DFT results

We ran r2SCAN on r2SCAN+rVV10 geometries on a surface W atom (bonded to 2 O and 10 W, and to C of the adsorbate; 1.1 Å below the adsorbate-free surface's top heavy atom) beside the adsorbed product of the step ZnEt2 → ZnEt* + Et* on W(110)-(2×1) with 0.5 ML of O in threefold hollow sites (areal coverage of 0.88 per square nanometer) (remark: the product may have lower forms) and found that its Bader charge on W in the ground state is 0.76 e and its W Bader charge (core-hole state, incl. hole charge) is 0.20 e.